Simulation summary

2H-tungsten diselenide, complex formed by a W monovacancy and interstitial H (V<sub>W</sub>–H<sub>i</sub>), 2H polytype, at the measured lattice, charge -1, atom: W with 1 H at 1.86 Å and 6 Se at 2.53 to 2.55 Å, 1.9 Å from the defect; r2SCAN ΔSCF (remark: such values missed their lab check, which had only other elements; the ground state's spin is unsure); W 4f core-level binding energy shift from the defect-free crystal: -0.22 eV; W 4f BE shift due to initial-state effects, relative to the perfect lattice: -0.26 eV; ΔE<sub>B</sub>(W 4f) due to final-state effects (vs. the pristine host): 0.04 eV